At the PET-OMat-S (machine-learned potential) level, the neutral Pd vacancy (VPd) in Y5PdCu4 [P4/mmm] (40-atom supercell, elemental reference states) shows an E_f of 2.09 eV.

According to DFT-HSE06, a neutral Au vacancy (next to 7 In and 1 Sb) in Au3In4Sb2 [P3m1] (36-atom cell, from the pure elements) (remark: doubtful: it includes the strain energy of another functional's geometry) has an E_f of 0.95 eV.

At the DFT-PBEsol level, BaPd2GaSb [P4/nmm] shows a D(E) averaged from about 0.2 eV below to about 0.2 eV above EF of 0.630 states/eV per atom.

At the DFT-r2SCAN level, a neutral Sn vacancy (next to 3 C and 1 Si) in Sn2Si7C [R3m] (40-atom cell, from the pure elements) shows an E_f of 3.91 eV.

At the DFT-PBEsol level, La8Pt5AuPb2 [Fmm2] shows an average volume per atom of 26.6 Å3/atom.

According to r2SCAN+D3(BJ), a free-standing 2D crystal of ordered W0.4Mo0.6S0.4Se1.6 [Cm] (2L) has a directionally averaged hole effective mass (harmonic mean) of 1.233 m_e.

At the DFT-PBEsol level, Ta4FeCo [I422] shows a D(E) averaged from about 0.2 eV below to about 0.2 eV above EF of 1.006 states/eV per atom, a G_VRH of 70.91 GPa, a modulus of elasticity (Hill average) of 193.5 GPa, a second-order elastic constant C11 of 344.6 GPa, a second-order elastic constant C12 of 206.1 GPa and a second-order elastic constant C13 of 168.0 GPa.

At the DFT-r2SCAN level, ZrPdGe [P21/m] shows a cell length a of 6.722 Å, a lattice parameter b of 3.975 Å, a lattice constant c of 11.54 Å, a volumetric mass density of 8.731 g cm⁻³, a mean NN distance of 2.623 Å and a lattice parameter β (conventional cell) of 90.16 °.